Calculated properties

At the DFT (r2SCAN) level, SrSm$_4$S$_5$F$_5$ (space group No. 139) shows a density of 5.87 g/cm³ and an energy above competing phases of 12 meV/atom.
At the DFT-PBE level, the (10-10) surface of stumpflite (PtSb) shows a surface energy of 0.55 J/m².